Si(100)-(2×1) with the dangling bond of every dimer atom saturated by one F, Sn atom (in C6H18N3Sn; bonded to 3 N, and to F of the surface) of reacted Sn(NMe2)4 (split into C6H18FN3Sn (with F from the slab, with no bond to the surface) and C2H6N (on Si)), areal coverage of 0.85 per square nanometer
functional: PBEsol ΔSCF on r2SCAN+rVV10 geometries
remark: its lab check passed, but had no case like this; its calibration, in a metal, may not carry over; other products may be lower
E$_B$(Sn 3d5/2) (adsorbate-free surface E$_{vac}$ = 0, calibrated to one experimental line): 492.33 eV

fluorinated (110) face of rutile-phase SnO$_2$ carrying 4.7 terminal and 4.7 bridging fluorine atoms per square nanometer, surface Sn atom (bonded to 5 O, and to O of the adsorbate; 1.9 Å below the adsorbate-free surface's top heavy atom) beside reacted MoO2Cl2 (turned into Cl2FMoO2 (with F from the slab, on F and Sn)), areal coverage of 0.78 per square nanometer
functional: HSE06 ΔSCF on r2SCAN+rVV10 geometries
remark: its lab check passed, but had no case like this; its calibration, in a metal, may not carry over; other products may be lower
E$_B$(Sn 3d5/2) (adsorbate-free surface E$_{vac}$ = 0, calibrated to one experimental line): 494.66 eV

clean TiN(100) slab, Sn atom (bonded to 4 Cl) of intact adsorbed SnCl4, areal coverage of 0.86 per square nanometer
functional: r2SCAN ΔSCF on r2SCAN+rVV10 geometries
remark: its lab check passed, but had no case like this; its calibration, in a metal, may not carry over
E$_B$(Sn 3d5/2) (E$_F$ = 0, calibrated to one experimental line): 487.01 eV

CoSi$_2$(111) (bare, Si-Co-Si termination), Sn atom (bonded to 2 Cl, and to Si of the surface) of intact adsorbed SnCl4, areal coverage of 0.91 per square nanometer
functional: PBEsol ΔSCF on r2SCAN+rVV10 geometries
remark: its lab check passed, but had no case like this; partly dissociated, with a bond stretched by over 18%; its calibration, in a metal, may not carry over; at best metastable, as a reacted form is lower
E$_B$(Sn 3d5/2) (E$_F$ = 0, calibrated to one experimental line): 486.05 eV